Calculated properties

Compound, Space group, Case, Functional, Result
TiSi₂C₃, "P3m1, No. 156", "uniaxial [0001] strain of +3%, laterally clamped", DFT-PBE, "hole mass (harmonic mean over directions) 0.730 m_e; energy relative to the unstrained cell 12.13 meV/atom; uniaxial stress, positive in tension 11.28 GPa"
Pb₃Hf₂SnO₉, "Pm, No. 6", -, DFT (r2SCAN), hole mass (harmonic mean over directions) 0.770 m_e